## gaseous RhS, name: rhodium monosulfide
ωB97M-V//ωB97X-D3(BJ) results
Rh 4d AO contribution to the excess-electron MO (optimized anion): 43 %
Rh 5s AO contribution to the excess-electron MO (optimized anion): 41 %
S 3p AO contribution to the excess-electron MO (optimized anion): 15 %
√⟨r²⟩ of the excess-electron orbital at the anion's equilibrium structure: 1.8 Å